Calculated properties

| Compound | System | Functional | Remark | Result |
|---|---|---|---|---|
| InGaZnO4 (amorphous, low density, 5.24 g/cm³) | Zn atom (bonded to 3 O; to 4 O without the defect; 2.51 Å from the defect) at an O vacancy (charge 0; the missing O was bonded to 2 Ga and 2 Zn; nearest metals Ga at 1.5 Å, Ga at 1.6 Å, Zn at 2.5 Å, Zn at 3.3 Å and Zn at 3.6 Å) | HSE06 on r²SCAN geometries | such values missed their lab check; a learned potential made the glass | quadrupole coupling C_Q of ⁶⁷Zn 54.2 MHz |
| amorphous SiO2 with 4.1 OH per nm² | inhibitor layer of pivalic acid (bound by tBuCOOH + OH* → C5H9O2* + H2O), 1.45 nm² cell | ωB97M-V//r²SCAN+rVV10 | r2SCAN+rVV10 missed its lab check on layers' densities and losses; one patch of a glass that a learned potential made; the slab has a lower form | saturation coverage (until sites run out or further molecules gain over 0.7 eV less than the first) 2.8 molecules per nm² |